First-principles data

[HSE06 on r2SCAN geometries] amorphous InGaZnO4 of low density (4.75 g/cm³), O atom (bonded to 2 In and 1 Ga; 1.91 Å from the defect) at interstitial H (charge -1; as a hydroxyl; nearest metals Ga at 2.3 Å, Zn at 2.4 Å, In at 2.6 Å, Zn at 2.9 Å and In at 3.0 Å) (remark: such values missed their lab check; a learned potential made the glass; metals trap two of the electrons, and in HSE06 such forms are almost never as stable as charge +1): ¹⁷O quadrupole coupling constant (C_Q) = 4.88 MHz